Computed values

According to LAK on r²SCAN geometries, a Ga atom (bonded to 5 O; 3.12 Å from the defect) at interstitial H (charge -1; as a hydroxyl; nearest metals In at 2.6 Å, In at 2.7 Å, Ga at 2.8 Å, In at 2.8 Å and In at 3.0 Å) in a-InGaZnO$_4$ model prepared by cooling at 270 K/ps (remark: such values missed their lab check; a learned potential made the glass; metals trap two of the electrons, and in HSE06 such forms are almost never as stable as charge +1; includes a lasting rearrangement of the glass) has a gallium-71 quadrupolar coupling C_Q of -17.2 MHz.
According to transition-state theory on HSE06-D3(BJ)//r²SCAN+rVV10, the etch step (*O)3SiCl + HF(g) → (*O)3SiF + HCl(g) (HF replacing Cl) on (101)-oriented SiO$_2$ in the alpha-cristobalite phase with 4.9 surface Cl atoms per nm² (1.63 nm² cell) (remark: r2SCAN+rVV10 missed its lab check on barriers) has a log10 of the reaction rate per free site in s⁻¹ from the gas phase at 1 Torr and 25 °C of -17.5, a log10 of the reaction rate per free site in s⁻¹ from the gas phase at 1 Torr and 250 °C of -8.9, a log10 of the reaction rate per free site in s⁻¹ from the gas phase at 1 Torr and 600 °C of -4.3 and a base-10 logarithm of the first-order rate constant in s⁻¹ for reaction of the adsorbed reactant at 25 °C of -11.0.